DFT results

PBEsol predicts that Mg<sub>3</sub>GaO (magnesium gallium oxide) (space group Pm-3m) has a N(E) within ~0.2 eV of E<sub>F</sub> of 0.291 states/eV per atom, an arithmetic mean of the Voigt and Reuss shear moduli of 41.64 GPa, an E<sub>VRH</sub> of 104.8 GPa, a C<sub>11</sub> of 103.6 GPa, a C<sub>12</sub> of 56.75 GPa and a C<sub>44</sub> of 61.16 GPa.